Calculated properties

At the PBE+D3(BJ) level, a Fe<sub>W</sub> center (site 1 of 2) in orthorhombic tungsten molybdenum vanadium sulfide (W<sub>2</sub>MoVS<sub>8</sub>) (space group Pmm2) (1 out of 4) shows a density of states within about 0.4 eV of the Fermi level of 0.379 states/eV per atom, a spin polarisation near the Fermi level of 27.57 %, a net spin moment of the cell of 1.493 μB and a largest spin moment on one atom of 1.340 μB.
At the DFT (PBEsol) level, a B<sub>Si</sub> center (site 2 of 2) in rhombohedral Ge2 Si1 Sn1 (space group R3m) (1 out of 8) shows a density of states within about 0.4 eV of the Fermi level of 0.101 states/eV per atom.
According to DFT (PBE), rhombohedral As1 P1 Si1 Zn1 (space group R3m) has a density of states within about 0.4 eV of the Fermi level of 0.257 states/eV per atom.
According to DFT (PBEsol), a neutral Ge vacancy in β-MoGe2 (space group I4/mmm) (27-atom cell) has a density of states within about 0.4 eV of the Fermi level of 0.438 states/eV per atom.